Simulation summary

ordered InP<sub>0.5</sub>As<sub>0.5</sub> (P-4m2, #115), +1% equibiaxial strain in (110) / PBE / average volume per atom 28 Å³/atom